Calculated properties

crystal  space group  method  result  lab value
hexagonal W2Co3Ru3  P-6m2, #187  DFT-r2SCAN  D_calc 13.52 g cm⁻³; energy above the convex hull of competing phases 80 meV atom⁻¹; cohesive energy of the solid 6.07 eV per atom; D(EF) 0.59 per eV per atom  -
rhombohedral YBiAl2O6  R3, #146  DFT-r2SCAN  D_calc 7.06 g cm⁻³; energy above the convex hull of competing phases 67 meV atom⁻¹; cohesive energy of the solid 5.98 eV per atom  -
orthorhombic LiNiCuZnSb2  I2_12_12_1, #24  r2SCAN+rVV10  D_calc 6.85 g cm⁻³; energy above the convex hull of competing phases 127 meV atom⁻¹; cohesive energy of the solid 3.17 eV per atom; D(EF) 0.37 per eV per atom  -
monoclinic Li2Ni3O6  C2/m, #12  DFT-r2SCAN  D_calc 4.81 g cm⁻³; energy above the convex hull of competing phases 36 meV atom⁻¹; cohesive energy of the solid 4.49 eV per atom  -
tetragonal Ca4MgSe5  I4/m, #87  r2SCAN+rVV10  D_calc 3.89 g cm⁻³; energy above the convex hull of competing phases 24 meV atom⁻¹; cohesive energy of the solid 4.56 eV per atom  -
orthorhombic ordered CdTe0.5S0.5  Pmc2_1, #26  DFT-r2SCAN  D_calc 5.32 g cm⁻³; energy above the convex hull of competing phases 41 meV atom⁻¹; cohesive energy of the solid 2.49 eV per atom  -
rhombohedral CdInO2  R-3m, #166  DFT-r2SCAN  D_calc 6.92 g cm⁻³; cohesive energy of the solid 3.57 eV per atom; D(EF) 0.301 per eV per atom  -
trigonal CsY2Hf3N6  P-3m1, #164  DFT-r2SCAN  D_calc 8.96 g cm⁻³; energy above the convex hull of competing phases 43 meV atom⁻¹; cohesive energy of the solid 6.45 eV per atom; D(EF) 0.11 per eV per atom  -
CsSe4S5  P1  r2SCAN+rVV10  D_calc 3.21 g cm⁻³; cohesive energy of the solid 2.90 eV per atom  -
orthorhombic Li2C2  Cmce, #64  DFT-r2SCAN  D_calc 1.34 g cm⁻³; cohesive energy of the solid 4.67 eV per atom  Li2C2 (orthorhombic, Immm): density 1.3 g/cm³
orthorhombic CaPdIn2  Cmcm, #63  DFT-r2SCAN  D_calc 6.87 g cm⁻³; energy above the convex hull of competing phases -42 meV atom⁻¹; cohesive energy of the solid 3.46 eV per atom; D(EF) 0.39 per eV per atom  -
monoclinic Ba8GeMo7O32  P2, #3  r2SCAN+U  D_calc 4.86 g cm⁻³; energy above the convex hull of competing phases 52 meV atom⁻¹  -
monoclinic Tl31Bi(P2O7)8  Cm, #8  DFT-r2SCAN  D_calc 7.28 g cm⁻³; energy above the convex hull of competing phases 27 meV atom⁻¹; cohesive energy of the solid 4.46 eV per atom  -
Mg2RhAl  P63/mmc  DFT-r2SCAN  D_calc 4.25 g cm⁻³; energy above the convex hull of competing phases 70 meV atom⁻¹; cohesive energy of the solid 3.62 eV per atom; D(EF) 0.59 per eV per atom  -
rhombohedral BaAlC  R-3m, #166  r2SCAN+rVV10  D_calc 3.57 g cm⁻³; energy above the convex hull of competing phases 117 meV atom⁻¹; cohesive energy of the solid 4.69 eV per atom; D(EF) 0.34 per eV per atom  -
Ta3Si  I-4  DFT-r2SCAN  D_calc 14.09 g cm⁻³; energy above the convex hull of competing phases 27 meV atom⁻¹; cohesive energy of the solid 7.59 eV per atom; D(EF) 0.52 per eV per atom  Ta3Si (PTi3 type, P42/n): density 14.11 g/cm³
orthorhombic AgAl3AsPS2  Pmc2_1, #26  DFT-r2SCAN  D_calc 3.46 g cm⁻³; energy above the convex hull of competing phases 30 meV atom⁻¹; cohesive energy of the solid 4.01 eV per atom  -
hexagonal Nb2Fe9Ni3P7  P-6, #174  DFT-r2SCAN  D_calc 7.44 g cm⁻³; energy above the convex hull of competing phases 11 meV atom⁻¹; cohesive energy of the solid 4.90 eV per atom; D(EF) 0.28 per eV per atom  -
Sr2SnTe4  Ama2  r2SCAN+rVV10  D_calc 5.17 g cm⁻³; energy above the convex hull of competing phases 48 meV atom⁻¹; cohesive energy of the solid 3.68 eV per atom  -
tetragonal NiPt2Sn6  I4/mmm, #139  DFT-r2SCAN  D_calc 9.81 g cm⁻³; energy above the convex hull of competing phases 14 meV atom⁻¹; cohesive energy of the solid 4.28 eV per atom; D(EF) 0.33 per eV per atom  -
trigonal NbRh3Pd2  P-3m1, #164  DFT-r2SCAN  D_calc 11.63 g cm⁻³; energy above the convex hull of competing phases 33 meV atom⁻¹; cohesive energy of the solid 5.53 eV per atom; D(EF) 0.85 per eV per atom  -
tetragonal La5Mg  P4/mmm, #123  DFT-r2SCAN  D_calc 5.47 g cm⁻³; energy above the convex hull of competing phases 0 meV atom⁻¹; cohesive energy of the solid 3.62 eV per atom; D(EF) 1.18 per eV per atom  -
Mg9PtSi10P20  I-4  DFT-r2SCAN  D_calc 2.66 g cm⁻³; energy above the convex hull of competing phases 42 meV atom⁻¹; cohesive energy of the solid 3.88 eV per atom  -
orthorhombic ScGe2  Cmcm, #63  DFT (LDA)  D_calc 6.11 g cm⁻³; energy above the convex hull of competing phases -35 meV atom⁻¹; D(EF) 0.36 per eV per atom  -